Computed values

LiHf(CO3)(PO4) (Pmn2_1) by r2SCAN → energy above hull 56 meV/atom, cohesive energy 6.06 eV/atom, density 3.10 g/cm³, formation energy with spin-orbit coupling -2.527 eV/atom
CaCo2B2N (I4/mmm) by r2SCAN → permittivity at 633 nm (ε1) -0.88, permittivity at 633 nm (ε2) 21
Tl2RaS2 (R-3m) by r²SCAN+rVV10 → volume 32.0 Å³ per atom
Ag3(AsF6)F2 (C222) by r²SCAN+rVV10 → field gradient Vzz (As) -3.54 ×10²¹ V/m², field gradient's asymmetry (As) 0.22, quadrupole coupling size (As) 26.6 MHz, highest NQR line (As) 13.4 MHz
C6H12N2O7P2 (P-1) by r²SCAN+rVV10 → elastic constant (C24) 1.2 GPa, elastic constant (C25) 2.1 GPa, elastic constant (C26) -1.6 GPa, elastic constant (C34) 0.5 GPa, elastic constant (C35) 5.5 GPa, elastic constant (C36) -1.9 GPa
La3ZnSi (P-1) by r2SCAN → volume 29.4 Å³ per atom
Hf2TiPt4Sb4 (I-42m) by r2SCAN → field gradient Vzz (Hf) -1.12 ×10²¹ V/m², field gradient's asymmetry (Hf) 0.00, quadrupole coupling size (Hf) 91.3 MHz, highest NQR line (Hf) 19.6 MHz, field gradient Vzz (Ti) -1.27 ×10²¹ V/m², field gradient's asymmetry (Ti) 0.00
ScRh5Zn4 (P4/mmm) by r2SCAN → mean Bader charge (Sc) 1.54 e, mean Bader charge (Rh) -0.66 e, mean Bader charge (Zn) 0.44 e